amorphous SiO2 slab terminated with OH at an areal density of 4.1 nm⁻², etch step (*O)2SiF2 + H2S(g) → (*O)SiF2(SH) + *OH (H2S breaking the Si-O back bond; once the site has reacted with 1 HF), at the Si that starts bonded to F at 1.57, F at 1.58, O at 1.60 and O at 1.61 Å, whose 1.61 Å bond breaks, 1.45 nm² cell by r2SCAN+rVV10 (remark: one patch of a glass that a learned potential made; one site of one small amorphous model; the surface is metastable, as it has a lower form; charges from the smooth valence density) → Bader effective charge of the reacting Si atom at the reaction's saddle point 3.18 e, Bader effective charge of the reacting O atom at the reaction's saddle point -1.54 e, Bader effective charge of the reacting S atom at the reaction's saddle point -0.52 e, Bader effective charge of the reacting H atom at the reaction's saddle point 0.55 e